Within r2SCAN+rVV10, the etch step (*O)3Si(NH2) + HF(g) + H2O(g) → (*O)2SiF(NH2) + *OH + H2O(g) (HF breaking the Si-O back bond, with H2O as the proton's relay) on α-cristobalite SiO2(101) with 4.9 single silanols per nm² (1.63 nm² cell) (remark: this method missed its lab check on barriers; a proton is already shared or passed in the adsorbed state; other bonds change too) is found to have an E(TS) − E(adsorbed reactants) of 1.34 eV.
Within r2SCAN+rVV10, the reaction O-H* + O-In(acac)2* → (O)2In(acac)* + Hacac (later ligand exchange; following O-H* + In(acac)3 → O-In(acac)2* + Hacac; the grafted In is bonded to one O and one OH of the surface) on hydroxylated bixbyite In2O3(111) (3.4 bridging OH nm⁻²) (1.78 nm² cell) (remark: this method missed its lab check on barriers; a higher saddle may lie on the way; may be largely strain) is found to have an energy barrier of 2.08 eV, a ΔE‡_rev (adsorbed products) of 0.59 eV and an overall barrier height, largest energy difference between any state and a later, higher one, counting desorption of 2.57 eV.
The reaction Si3H8(g) → Si3H7* + H* (dissociative adsorption) at the two atoms of one dimer (bare Ge and bare Ge) on otherwise H-passivated Ge(001)-2×1 surface (2.56 nm² cell) was studied in HSE06-D3(BJ)//r2SCAN+rVV10 (remark: r2SCAN+rVV10 missed its lab check on barriers), where its surface reaction barrier from the adsorbed reactant, E_act equals 0.48 eV, its energy of the transition state above the separated reactants equals -0.37 eV, its energy barrier of the reverse step equals 1.83 eV and its overall barrier height, largest energy difference between any state and a later, higher one equals 0.48 eV.
The reaction N-SiH(NMe2)2* + NH2 → N-SiH(NMe2)(NMeCH2)* + NH3 (hydrogen abstraction by a radical; following N-H* + SiH(NMe2)3 → N-SiH(NMe2)2* + HNMe2; the grafted Si is bonded to one NH of the surface) on (0001) face of β-Si3N4 bearing 6.0 NH2 and 6.0 NH per 100 Å² (1.50 nm² cell) was studied in HSE06-D3(BJ)//r2SCAN+rVV10 with a ωB97M-V cluster correction (remark: not checked against measurements; a lower path may exist), where its E(TS) − E(adsorbed reactants) equals 0.10 eV, its ΔETS (vs. separated reactants) equals 0.13 eV, its ΔE‡_rev (adsorbed products → TS) equals 1.05 eV and its largest energy rise from any state to any later state along the reaction coordinate, including product desorption equals 0.17 eV.
The reaction NMe2* → NMe* + CH3* (ligand's decomposition on a metal; following HNMe2 → NMe2* + H) on clean cobalt (0001) surface (0.84 nm² cell) was studied in r2SCAN+rVV10 (remark: not checked against measurements), where its energy barrier equals 1.40 eV and its energy barrier of the reverse step equals 1.80 eV.
The reaction H* + H* → H2(g) (recombinative desorption) at two top atoms that face each other across a trough (Al-H and N-H) on AlN (10-10) surface, otherwise clean (1.23 nm² cell) was studied in ωB97M-V//r2SCAN+rVV10 (remark: r2SCAN+rVV10 missed its lab check on barriers), where its energy barrier equals 1.27 eV, its ΔE‡_rev (adsorbed products) equals 0.12 eV and its overall barrier height, largest energy difference between any state and a later, higher one, counting desorption equals 1.41 eV.
Within rev-vdW-DF2//r2SCAN+rVV10, the reaction H2O(g) + Cl* → OH* + HCl(g) (exchange with a surface group; the molecule's H atom bonds to the surface group's Cl atom, and the rest of the molecule stays on the surface) at a surface Ga atom on (11-20) surface of GaN, otherwise clean (a neighbouring N bears H, 1.14 nm² cell) (remark: not checked against measurements; no saddle was found; the barrier may be largely the molecule's release from another site) is found to have an E(TS) − E(adsorbed reactants) of 2.09 eV.
The reaction (O)2Hf(NMe2)2* + H2O → (O)2Hf(NMe2)(OH)* + HNMe2 (co-reactant's ligand exchange; following O-H* + Hf(NMe2)4 → O-Hf(NMe2)3* + HNMe2 and then O-H* + O-Hf(NMe2)3* → (O)2Hf(NMe2)2* + HNMe2; the grafted Hf is bonded to four O of the surface) on m-HfO2(-111) surface with mixed hydroxylation, 2.3 bridging and 2.3 terminal OH per nm² (1.31 nm² cell) was studied in RPBE//r2SCAN+rVV10 (remark: r2SCAN+rVV10 missed its lab check on barriers; the barrier may be largely the molecule's release from another site), where its Ea,fwd, largest local-minimum-to-saddle rise equals 0.54 eV, its energy of the transition state above the separated reactants equals -0.07 eV and its reverse barrier (largest rise from a minimum to a saddle) equals 1.04 eV.
The etch step (*Si)3SiBr + HCl(g) → (*Si)2SiBrCl + *SiH (HCl breaking the Si-Si back bond) on Si(111), with one H on each top Si atom (1.15 nm² cell) was studied in RPBE//r2SCAN+rVV10 (remark: r2SCAN+rVV10 missed its lab check on barriers; a higher saddle may lie on the way; a lower path may exist; other bonds change too), where its E(TS) − E(adsorbed reactants) equals 2.36 eV, its ΔETS vs. isolated reactants equals 2.37 eV and its Ea,rev (from an intermediate) equals 1.70 eV.
The reaction AsH3(g) → AsH2* + H* (dissociative adsorption; AsH2 goes to the Si atom and H to the Ge atom) at the two atoms of one dimer (bare Si and bare Ge) on clean (2×1)-reconstructed Si0.5Ge0.5(001) under −2.0% epitaxial strain, matched to Si (2.36 nm² cell) was studied in rev-vdW-DF2//r2SCAN+rVV10 (remark: r2SCAN+rVV10 missed its lab check on barriers; one random arrangement of the alloy), where its surface reaction barrier from the adsorbed reactant, E_act equals 0.69 eV, its energy of the transition state above the separated reactants equals -0.08 eV and its energy barrier of the reverse step equals 1.56 eV.